Computed values

[r²SCAN] PtZn4 (I4/m, no. 87): CIE 1976 lightness = 84, redness (a*) = 2, b* value = 4, colour coordinate C* (CIELAB) = 5